Formula  System  Method  Remark  Ta 4f7/2 chemical shift referenced to the substrate's own Ta 4f7/2 line [eV]
bare cubic TaN(100), distorted  surface Ta atom (bonded to 5 N, and to N of the adsorbate; 0.6 Å below the adsorbate-free surface's top heavy atom) beside intact adsorbed NH3, coverage 0.65 per nm²  RPBE ΔSCF on r²SCAN+rVV10 geometries  its lab check passed, but had no case like this; the thin slab distorts; the surface is metastable, as it has a lower form; the slab is probably too thin, so it may be 0.4 eV off  -0.17
OH-terminated amorphous Ta2O5 (4.7 OH nm⁻²)  surface Ta atom (bonded to 5 O, and to N of the adsorbate; 3.8 Å below the adsorbate-free surface's top heavy atom) beside intact adsorbed aniline, at a coverage of 0.79/nm²  HSE06 ΔSCF on r²SCAN+rVV10 geometries  its lab check passed, but had no case like this; one small patch, and a learned potential made the glass; the surface is metastable, as it has a lower form; less sure for a transition metal in a compound  -0.34